Simulation summary

MACE-MPA-0 (machine-learned potential) gives the (001) face of La₃Ni₃Ge₂ (Cmcm) (7.9 Å thick film) an E_surf of 0.92 J m-2.
r²SCAN predicts that Ca9In4 (I4/m) has a mean atomic volume of 33.1 Å³/atom.
MEAM (force field) predicts that the (010) surface of VPd11 (Cmmm) (11.6 Å film) has an E_surf of 1.76 J m-2.
PBEsol+SOC gives Mn2AlSi (I4/mmm) a calculated electronic band gap of 0.00 eV.
mBJ gives CsTlO₂ (C2/m) a CBM effective mass of 0.39 m_e.
r²SCAN gives the (010) surface of CuGeNO (Pmc21) (13.5 Å film) an electron affinity χ of 4.76 eV.
HSE06 gives YSn₂ (Fddd) an electronic DOS in a window of about ±0.4 eV centered on the Fermi energy of 0.406 states/eV per atom.
HSE06 predicts that SrPtAs (I41md) (remark: doubtful: it includes the strain energy of another functional's geometry) has a formation enthalpy of -1.14 eV atom⁻¹.
rMS-RPBEl gives a neutral Pd interstitial in PdAg15 (P-6m2) (32-atom cell) an electronic DOS in a window of about ±0.4 eV centered on the Fermi energy of 0.298 states/eV per atom.
HISS gives the (001) face of SnGe₂ (I4₁/amd) (slab thickness 18.0 Å, H-passivated) a calculated electronic band gap of 0.76 eV.
GAM predicts that LuAuSi (P-6m2) (remark: doubtful) has an electronic DOS in a window of about ±0.4 eV centered on the Fermi energy of 0.301 states/eV per atom.
PBEsol gives YMnPdSi₂ (I-4m2) a frequency of the lowest Γ-point optical mode (negative values denote imaginary frequencies) of 150.1 cm^-1.
r²SCAN predicts that Nb substituting for Zr in Ba2ZrTiO6 (Fm-3m) (1 in 4) (remark: doubtful) has a ΔE_sub of 2.31 eV.
PBEsol predicts that the (11-20) face of 211 MAX phase Ta₂AlC (6.1 Å thick film) has an E_surf of 3.09 J m-2.
BEEF-vdW predicts that a neutral Ni monovacancy (VNi) in CaFe₂Ni₃ (P6/mmm) (36-atom cell, chemical potentials of the pure elements) (remark: doubtful: it includes the strain energy of another functional's geometry) has an E_f of 1.69 eV.
HSE06@PBE predicts that Sn₂GeSi₅ (Cmm2) has a calculated largest spacing between adjacent energy levels near the Fermi level of 0.659 eV and a calculated gap between the highest occupied and lowest unoccupied levels of 0.659 eV.